Calculated properties

When h-BN-like GaN with 4.17% Y substitution on the cation sublattice, layers constrained to be planar (σ = 0, single SQS configuration, Ga46Y2N48) is calculated with LDA (remark: not checked against measurements), the lattice constant a is 3.310 Å and the cell parameter c is 4.666 Å.
We ran rev-vdW-DF2//PBE0-D3(BJ) on the gas-phase reaction cyclo[CH2CH2CH2CH2CH2CH2CHCH] → cyclo[CH2CH2CH2CH2CH2CHCHCH] + H (remark: not checked against measurements) and found that its enthalpy of reaction at 298 K is 337.0 kJ/mol.